{"formula": "ZrCuSn2", "sg": "P4/nmm", "xc": "r²SCAN", "cell volume per atom [Å^3/atom]": 20.1}
{"formula": "PbPdCl4", "sg": "#119", "xc": "r2SCAN+rVV10", "effective hole mass parallel to the ab plane [m_e]": 1.4, "hole effective mass along the c axis [m_e]": 0.79}
{"formula": "CsCuMnBr6", "sg": "P1", "xc": "r2SCAN+U+rVV10", "splitting between the top valence band and the next same-spin band [eV]": 0.01}
{"formula": "C6H14Cl6N2Pt", "sg": "#166", "xc": "HSE06", "computed electronic band gap [eV]": 3.33}
{"formula": "Mg6Pt2Sn", "sg": "#71", "xc": "r²SCAN", "formation energy per atom [eV atom⁻¹]": -0.51}
{"formula": "Sr2CoMoO6", "sg": "#2", "xc": "r2SCAN+U shifted to the HSE06 gap", "computed offset of the absorption onset above the band gap [eV]": 0.33, "photon energy at which the direct absorption coefficient reaches 10 μm⁻¹ [eV]": 2.95, "direct absorption coefficient at 589 nm [per μm]": 0.00, "ideal solar cell efficiency for a 0.5 μm thick absorber with direct absorption only [%]": 6.7}
{"formula": "Y2Ni4GaSn3", "sg": "#115", "xc": "r²SCAN", "cell volume per atom [Å^3/atom]": 18.3}
{"formula": "Pd2ZrAl", "sg": "#123", "xc": "r²SCAN", "formation energy per atom [eV atom⁻¹]": -0.79}
{"formula": "Na2Tl2OsO6", "sg": "#12", "xc": "r²SCAN", "formation energy per atom [eV atom⁻¹]": -1.22}
{"formula": "MoNiP", "sg": "#62", "xc": "r²SCAN", "remark": "metallic, and in good metals electrons carry most of the heat", "Pugh ratio (K/G)": 3.25, "vl [km/s]": 6.49, "shear-wave speed cs [km/s]": 3.03, "average elastic wave velocity vm [km/s]": 3.41, "Debye temperature (ΘD) [K]": 442, "minimum phonon thermal conductivity [W/m-K]": 1.3}
{"formula": "Mn4FeZnN2", "sg": "#187", "xc": "r²SCAN", "formation energy per atom [eV atom⁻¹]": -0.28}
{"formula": "C6H6KLiO7", "sg": "#2", "xc": "r²SCAN", "r²SCAN energy gap without spin-orbit interaction [eV]": 4.99}
{"formula": "C4H4N2", "sg": "#14", "xc": "r2SCAN+rVV10", "band gap pressure coefficient [meV/GPa]": -119, "computed ∂Eg/∂(ln V) [eV]": 1.38, "computed aV (lowest direct gap) [eV]": 0.67, "hydrostatic bulk modulus [GPa]": 11.5}
{"formula": "Cu2CdSn3S8", "sg": "R-3m", "xc": "r2SCAN shifted to the HSE06 gap", "refractive index for 589 nm light polarised normal to the c axis": 3.42, "c-axis refractive index at 589 nm": 2.80}
{"formula": "cubic Ba2BiTaO6", "sg": "#225", "xc": "r²SCAN", "band gap pressure coefficient [meV/GPa]": -22.7, "computed ∂Eg/∂(ln V) [eV]": 3.20, "computed aV (lowest direct gap) [eV]": 3.20, "hydrostatic bulk modulus [GPa]": 141}
{"formula": "Tl2PuBr6", "sg": "P-31m", "xc": "r2SCAN+rVV10", "conduction-band effective mass [m_e]": 32.00}